First-principles data

Task: estimate the rev-vdW-DF2//r2SCAN+rVV10 result for the reaction Hf(NEtMe)4 → HfC12H32N4(H)* (in which the surface's O-H bond parts, with what it took from the surface in brackets; Hf(NEtMe)4 = tetrakis(ethylmethylamido)hafnium) at a full inhibitor layer of ethanol (bound by EtOH + OH* → C2H5O* + H2O; 5.9 per nm²), less one molecule per cell, on a-HfO₂ with a surface OH coverage of 6.7 per nm² (in-plane cell area 1.19 nm²) (remark: not checked against measurements; an unconfirmed saddle; one patch of a glass that a learned potential made).
Answer: energy of the transition state with respect to the separated reactants -0.10 eV and increase in TS energy caused by the inhibitor, relative to the uninhibited surface, each at its best site 1.12 eV

Q: What does r2SCAN+rVV10 give for the reaction O-H* + Ru(tmm)(CO)3 → O-Ru(CO)3(tmm·H)* (Ru(tmm)(CO)3 = tricarbonyl(trimethylenemethane)ruthenium) at a full inhibitor layer of (dimethylamino)trimethylsilane (bound by SiMe3(NMe2) + H* → SiC3H9* + C2H7N; 2.5 per nm²) on α-cristobalite SiO₂(101) slab terminated by single silanols at a coverage of 4.9 nm⁻² (in-plane cell area 1.63 nm²) (remark: not checked against measurements; from a constrained structure, not a true saddle)?
A: The energy of the transition state with respect to the separated reactants is 1.67 eV, the barrier height measured from the adsorbed state is 2.15 eV and the increase in TS energy caused by the inhibitor, relative to the uninhibited surface, each at its best site is 1.17 eV.

Task: estimate the rev-vdW-DF2//r2SCAN+rVV10 result for the reaction Y(MeCp)3 → C18H20Y* + H* (by C-H scission; Y(MeCp)3 = tris(methylcyclopentadienyl)yttrium) at a full inhibitor layer of (dimethylamino)trimethylsilane (bound by SiMe3(NMe2) → SiC5H14N* + ½ H2; 2.0 per nm²), less one molecule per cell, on bare W(110) (1.48 nm² cell) (remark: not checked against measurements).
Answer: energy of the transition state with respect to the separated reactants -1.11 eV, barrier height measured from the adsorbed state 1.12 eV, increase in TS energy caused by the inhibitor, relative to the uninhibited surface, each at its best site 2.10 eV and ΔE, separated reactants → adsorbed products -2.27 eV

Q: What does optB88-vdW//r2SCAN+rVV10 give for the reaction [C4H9S]* + HfCl4 → Cl* + [C4H9S]HfCl3 at a full inhibitor layer of butanethiol (bound by BuSH → C4H9S* + ½ H2; 5.9 per nm²) on bare Cu(100) (1.01 nm² cell) (remark: not checked against measurements; a higher saddle may lie on the way; from a constrained structure, not a true saddle; the true top may be higher)?
A: The energy of the transition state with respect to the separated reactants is 1.97 eV and the barrier height measured from the adsorbed state is 2.42 eV.

Q: What does r2SCAN+rVV10 give for the reaction [C2H3O2]* + Ru(acac)2(CO)2 → [C2H3O2]Ru(acac)2(CO)* + CO (Ru(acac)2(CO)2 = bis(acetylacetonato)dicarbonylruthenium) at a full inhibitor layer of acetic acid (bound by AcOH → C2H3O2* + ½ H2; 7.6 per nm²), less one molecule per cell, on bare Ru(0001) surface (in-plane cell area 1.57 nm²) (remark: not checked against measurements; an unconfirmed saddle; the top may be a constrained point on the way into the layer)?
A: The energy of the transition state with respect to the separated reactants is 2.16 eV and the barrier height measured from the adsorbed state is 3.11 eV.

Q: What does r2SCAN+rVV10 give for the reaction [C6H5O3P]H* + Ru(EtCp)2 → [C6H5O3P]Ru(EtCp)* + EtCpH (Ru(EtCp)2 = bis(ethylcyclopentadienyl)ruthenium) at a full inhibitor layer of phenylphosphonic acid (bound by PhPO3H2 → PC6H6O3* + ½ H2; 4.5 per nm²) on bare TiN(100) (1.78 nm² cell) (remark: not checked against measurements; from a constrained structure, not a true saddle)?
A: The energy of the transition state with respect to the separated reactants is 6.44 eV.